First-principles data

| compound | system | theory | remark | result |
|---|---|---|---|---|
| interstitial H in amorphous In-Sn-Zn oxide (In:Sn:Zn = 4:1:1) | 150-atom sample no. 2, Fermi level at the conduction band minimum, against ½H2 | DFT (r2SCAN) | a learned potential made the glass; not checked against measurements; the trap may ionise in a larger cell; includes a lasting rearrangement of the glass | lowest formation energy over all sites for a hydroxyl next to two trapped electrons at charge -1 0.75 eV |
| an O vacancy in amorphous In-Ga oxide (In:Ga = 2:1) | 180-atom sample no. 7, Fermi level at the conduction band minimum, against ½O2 | hybrid DFT (HSE06) | a learned potential made the glass; not checked against measurements; corrected for the glass's own relaxation | site-minimum formation energy, charge +2 1.33 eV |
| H interstitial in amorphous In-W-O (In:W = 14:1) | 156-atom sample no. 4, Fermi level at the conduction band minimum, against ½H2 | DD-PBE0 | a learned potential made the glass; not checked against measurements | site-minimum formation energy, charge +1 -1.21 eV; formation energy at the most stable site in charge state -1 (hydride only at charge -1) 0.57 eV |
| interstitial H in amorphous In-Ga-Zn oxide (In:Ga:Zn = 2:1:3) | 162-atom sample no. 1, Fermi level at the conduction band minimum, against ½H2 | HISS | a learned potential made the glass; not checked against measurements; includes a lasting rearrangement of the glass | lowest formation energy over all sites for a hydroxyl next to two trapped electrons at charge -1 -0.08 eV |
| an O vacancy in amorphous InGaZnO4 (cooled at 270 K/ps) | 168-atom sample no. 8, Fermi level at the conduction band minimum, against ½O2 | HISS | a learned potential made the glass; not checked against measurements | site-minimum formation energy, charge +2 3.28 eV |
| H interstitial in amorphous In-W-O (In:W = 5:1) | 165-atom sample no. 6, Fermi level at the conduction band minimum, against ½H2 | DD-PBE0 | a learned potential made the glass; not checked against measurements; includes a lasting rearrangement of the glass | lowest formation energy over all sites for a hydroxyl next to two trapped electrons at charge -1 -0.57 eV |
| H interstitial in amorphous In-Si-Zn-O (In:Si:Zn = 3:1:2) | 145-atom sample no. 1, Fermi level at the conduction band minimum, against ½H2 | DFT (r2SCAN) | a learned potential made the glass; not checked against measurements | site-minimum formation energy, charge +1 -1.26 eV; formation energy at the most stable site in charge state -1 (hydride only at charge -1) 1.05 eV |
| H interstitial in amorphous Sn-Zn-O (Sn:Zn = 1:2) | 154-atom sample no. 6, Fermi level at the conduction band minimum, against ½H2 | DD-PBE0 | a learned potential made the glass; not checked against measurements | site-minimum formation energy, charge +1 -0.61 eV; formation energy at the most stable site in charge state -1 (hydride only at charge -1) 0.11 eV; lowest formation energy over all sites for a hydroxyl next to two trapped electrons at charge -1 -0.30 eV |
| H interstitial in amorphous In-Sn-Zn-O (In:Sn:Zn = 3:1:2) | mean over samples, Fermi level at the conduction band minimum, against ½H2 | HISS | a learned potential made the glass; not checked against measurements | site-minimum formation energy, charge +1 -1.01 eV; formation energy at the most stable site in charge state -1 (hydride only at charge -1) 0.69 eV |
| H interstitial in amorphous In-Ga-Zn-O (In:Ga:Zn = 2:2:1) | 168-atom sample no. 2, Fermi level at the conduction band minimum, against ½H2 | HSE06 (relaxed in HSE06) | a learned potential made the glass; not checked against measurements | formation energy at the most stable site in charge state -1 (hydride only at charge -1) 0.16 eV |
| oxygen vacancy in amorphous In–Ga–Zn–O (In:Ga:Zn = 2:1:2) | 161-atom sample no. 1, Fermi level at the conduction band minimum, against ½O2 | hybrid DFT (HSE06) | a learned potential made the glass; not checked against measurements | site-minimum formation energy, charge +2 1.29 eV |
| interstitial H in amorphous In-Ga-Sn oxide (In:Ga:Sn = 4:1:1) | 155-atom sample no. 2, Fermi level at the conduction band minimum, against ½H2 | hybrid DFT (HSE06) | a learned potential made the glass; not checked against measurements; includes a lasting rearrangement of the glass | lowest formation energy over all sites for a hydroxyl next to two trapped electrons at charge -1 -0.43 eV |
| interstitial H in amorphous Ga-Zn oxide (Ga:Zn = 1:5) | 150-atom sample no. 7, Fermi level at the conduction band minimum, against ½H2 | DD-PBE0 | a learned potential made the glass; not checked against measurements | formation energy at the most stable site in charge state -1 (hydride only at charge -1) -0.20 eV |